Computed values

We ran r2SCAN+rVV10 on Fm-3m HfN(100) on Cmcm CaSO4(010) and found that its shortest distance across the interface is 2.27 Å and its interface dipole Δ is 0.703 eV.
We ran r2SCAN+rVV10 on Au(111) grown on BaCO3(100) and found that its shortest distance across the interface is 2.50 Å and its interface dipole Δ is 0.684 eV.
We ran r2SCAN+rVV10 on La10Si8O3(10-10) grown on Mo2N(101) and found that its shortest distance across the interface is 2.46 Å and its work function of La10Si8O3 minus that of Mo2N is -0.591 eV.
When Ta(110) grown on SrTiO3(100) is calculated with r2SCAN+rVV10, the shortest distance across the interface is 2.11 Å and the interface dipole Δ is 0.912 eV.
When CaGeN2(001) grown on Ge(100) is calculated with r2SCAN+rVV10, the shortest distance across the interface is 1.84 Å.
When Li(110) grown on V2C(110), coincidence cell 2 is calculated with r2SCAN+rVV10, the shortest distance across the interface is 2.01 Å.
When HoTe(100) grown on B2O3(01-11) is calculated with r2SCAN+rVV10, the shortest distance across the interface is 2.31 Å and the interface dipole Δ is 0.379 eV.
We ran r2SCAN+rVV10 on cubic CdSe(100) grown on ZnCr2O4(100), coincidence cell 2 and found that its shortest distance across the interface is 2.31 Å and its interface dipole Δ is 0.373 eV.
We ran r2SCAN+rVV10 on Al(111) grown on SrCaSi(001) and found that its shortest distance across the interface is 2.47 Å and its interface dipole Δ is 1.57 eV.
We ran r2SCAN+rVV10 on Nb2Se(001) grown on ZrS2(0001) and found that its shortest distance across the interface is 2.63 Å and its interface dipole Δ is -1.76 eV.
When Al(111) grown on TiS2(0001) is calculated with r2SCAN+rVV10, the shortest distance across the interface is 2.41 Å and the interface dipole Δ is -1.77 eV.
We ran r2SCAN+rVV10 on Zr(0001) grown on BaF2(111), coincidence cell 2 and found that its shortest distance across the interface is 2.21 Å and its interface dipole Δ is 2.59 eV.
When P63/mmc Be(0001) on R-3m Sb2Te2Se(0001) is calculated with r2SCAN+rVV10, the shortest distance across the interface is 2.99 Å and the interface dipole Δ is 0.713 eV.
We ran r2SCAN+rVV10 on RuAl(110) grown on Si2CN4(100) and found that its shortest distance across the interface is 1.96 Å and its interface dipole Δ is -0.652 eV.
When Pm-3m LuMg(111) on P63/mmc MoSe2(0001) is calculated with r2SCAN+rVV10, the shortest distance across the interface is 2.72 Å and the interface dipole Δ is -1.64 eV.
We ran r2SCAN+rVV10 on ScPt3(110) grown on PbTi3O7(100) and found that its shortest distance across the interface is 1.96 Å and its interface dipole Δ is 0.621 eV.